Simulation summary

Formula	Symmetry	Theory	Result	measured
body-centered cubic Mo	-	PBE	incompressibility 259 GPa	bulk modulus 261 GPa (fiber)
Ti2Si3C3Sn2	R3m	LDA	a 3.129 Å; unit-cell edge length c 52.86 Å; mass density 5.040 g/cm3; average distance from each atom to its closest neighbor 2.121 Å	-